Simulation summary

Formula, System, Method, Remark, Impurity segregation energy with respect to the substitutional position in bulk Cu (negative = attractive) [eV]
Ru at the Σ5 symmetric tilt grain boundary on the (210) plane with [001] tilt axis in fcc Cu, "substituting for Cu 2.6 Å from the boundary plane, one solute atom per 0.86 nm²", r2SCAN meta-GGA, this method missed its lab check, 0.06